Computed values

When HgInAu6Mg4 in No. 10 is calculated with DFT-r2SCAN, the mean distance from Au to its 14 nearest neighbours is 3.068 Å.